Compound & Space group & System & Theory & Remark & Result \\
\hline
Ni$_{4}$AgAl$_{5}$ & P4/mmm, No. 123 & (110) slab, 8.1 Å thick film & PET-OMat-S (machine-learned potential) & - & surface energy σ 1.35 J/m^2 \\
Fe$_{2}$CoPt$_{2}$Ni & P4mm, No. 99 & (110) slab, 7.5 Å thick film & DFT (r2SCAN) & - & mean nearest-neighbour distance 2.505 Å; height difference between the highest and lowest nuclei in the film 5.763 Å; shortest interatomic distance d$_{min}$ 2.336 Å \\
V3B2 & P4/mbm & Pb substituting for V (6-fold site), 1 in 18 & DFT (r2SCAN) & - & electronic DOS in a window of about ±0.4 eV centered on the Fermi energy 0.402 states/eV per atom \\
Ti4AuN3 & P63/mmc & - & DFT-PBEsol & - & incompressibility 235 GPa \\
Zn2Hg2SSe3 & Cm & - & hybrid DFT (HSE06) & - & volume per atom 25.4 Å³/atom \\
NiAuZn$_{6}$ & P4/mmm, No. 123 & point defect O$_\text{i}^{0}$, 32-atom host supercell, chemical potentials taken from the elemental phases & SOGGA & doubtful: it includes the strain energy of another functional's geometry & ΔE$_{f}$ 0.27 eV \\
TiVMo$_{2}$N$_{4}$ & P$\bar{6}$m2, No. 187 & (11$\bar{2}$0) slab, 5.6 Å thick film & PET-OMat-S (machine-learned potential) & - & surface energy σ 2.17 J/m^2 \\
PdAg$_{2}$F$_{6}$ & P$\bar{3}$1m, No. 162 & point defect V$_\text{F}^{0}$, 27-atom host supercell & HISS & - & calculated largest energy gap near the Fermi level 2.265 eV; calculated ε(lowest unoccupied) − ε(highest occupied) 2.265 eV; net spin magnetic moment per cell 1 μ_B; largest atomic spin magnetic moment 0.636 μ_B \\